[DD-PBE0 on HSE06 geometries] wurtzite aluminium nitride (space group P6₃mc, hexagonal), vacancy–H defect pair (V_Al–Hᵢ), charge 0, spin 1, about Cs symmetry, nucleus: Al with 4 N at 1.84 to 1.92 Å, 4.55 Å from the atom with the most spin (remark: the isotropic part lacks core polarization): isotropic hyperfine parameter a for ²⁷Al = -4.18 MHz, ²⁷Al anisotropic hyperfine constant b (A∥ = a + 2b) = 0.51 MHz
[DFT-HSE06] corundum (aluminum(III) oxide), N–N defect pair (NO–NO), charge +2, spin 1, about C1 symmetry, nucleus: Al with 5 O at 1.79 to 1.98 Å and 1 N at 2.25 Å, 2.25 Å from the atom with the most spin (remark: the isotropic part lacks core polarization): isotropic hyperfine parameter a for ²⁷Al = 8.15 MHz, ²⁷Al anisotropic hyperfine constant b (A∥ = a + 2b) = 2.60 MHz